Simulation summary

At the r²SCAN+rVV10 level, a free-standing (111) slab of monoclinic (P21/c) ZrO2 with 6 cation layers (clean surfaces, 2 Y substituting for Zr and 1 O vacancy per 49 Å² cell, dopants in the central layers) (remark: not checked against measurements) shows a solution energy (taking up bixbyite Y2O3 and giving off monoclinic ZrO2) of 0.678 eV per Y and a magnitude of the change on doping in the vacuum-level step of 0.24 eV.